Li2AgMn2SiTe6 (C2) was studied in the study of a magnetic slab (r2SCAN), where its bulk-to-surface increase in magnetic moment Δμ of the most strongly magnetic species equals 0.03 Bohr magnetons.

Within r2SCAN+rVV10, a neutral Te vacancy (VTe) in Sr3CuAsTe2 (P6_3/mmc) is found to have a ΔM_tot per vacancy of 0.00 Bohr magnetons.

Ba3ScRuSbO4 (P4/nmm) was studied in r2SCAN+rVV10, where its mean atomic volume equals 19.5 Å^3/atom.

Within HSE06, SrNdAlGeO6 (P42/m) (remark: 4f levels left out) is found to have a calculated minimum direct band gap of 5.40 eV and a calculated fundamental gap including spin–orbit effects of 5.40 eV.

Within r2SCAN+rVV10, LaAlSi (I41md) is found to have a mean atomic volume of 22.8 Å^3/atom.

AgZnBeAlTe4 (I-4) was studied in HSE06, where its calculated band gap equals 2.50 eV.

Within r2SCAN, the (110) surface of Sc2MnRh (Fm-3m) is found to have a work function φ of 3.80 eV.

AuRhS2 (P6_3/mmc) was studied in r2SCAN+rVV10, where its shear modulus equals 35 GPa and its E equals 95 GPa.

YB3C3 (Pm-3n) was studied in r2SCAN, where its bulk modulus B_0 equals 263 GPa.

Within r2SCAN, 2H-WS2 (P63/mmc) is found to have a magnetization M of 0.00 μB/atom.

beta′-MoO3 (P21/c) (element: O, u: Mo 4) was studied in r2SCAN+U with 4 eV on Mo, where its surface V_O formation energy equals 2.29 eV.

Within r2SCAN+rVV10, the (110) Ta3P surface (I-42m) is found to have a γ_surf of 2.55 J/m2.